Relaxed structures from a DFT study of the gas-phase protolysis Ta(CH3)3Cl2 + CH3CH2OH → Ta(CH3CH2O)(CH3)2Cl2 + CH4

They can include metastable forms and fragments. Learned potentials proposed many of the starting structures.

A free molecule (4 C, 2 Cl, 11 H, 1 O and 1 Ta atoms, singlet), relaxed in ωB97X-D3(BJ):
19
pbc="F F F"
Ta 0.201 -1.308 0.798
C -0.002 -1.998 -1.228
H 0.177 -3.08 -1.319
H 0.642 -1.452 -1.935
H -1.059 -1.819 -1.503
C -1.466 -0.206 1.578
H -2.247 -0.241 0.794
H -1.884 -0.672 2.481
H -1.218 0.848 1.775
C 0.224 2.469 -0.563
H -0.782 2.123 -0.847
H 0.188 2.827 0.477
H 0.495 3.316 -1.212
C 1.241 1.35 -0.713
H 1.285 0.994 -1.758
H 2.251 1.69 -0.43
O 0.91 0.253 0.104
Cl -0.979 -3.261 1.383
Cl 2.023 -1.833 2.117

The reactants' complex (5 C, 2 Cl, 15 H, 1 O and 1 Ta atoms, singlet), relaxed in ωB97X-D3(BJ):
24
pbc="F F F"
Ta 1.138 0.632 -0.236
C 3.126 1.342 0.179
H 3.067 2.208 0.861
H 3.68 1.639 -0.723
H 3.694 0.557 0.707
C -0.275 2.288 -0.123
H 0.388 3.173 -0.178
H -0.986 2.36 -0.96
H -0.814 2.347 0.838
C 1.258 -1.448 -0.799
H 0.64 -1.748 -1.658
H 2.321 -1.53 -1.1
H 1.093 -2.136 0.044
Cl 1.363 1.164 -2.491
Cl 0.986 0.208 2.072
C -3.149 -1.481 0.492
H -3.494 -2.442 0.904
H -3.615 -1.34 -0.496
H -3.507 -0.685 1.167
C -1.636 -1.474 0.389
H -1.163 -1.617 1.374
H -1.283 -2.268 -0.282
O -1.161 -0.239 -0.178
H -1.672 0.489 0.198
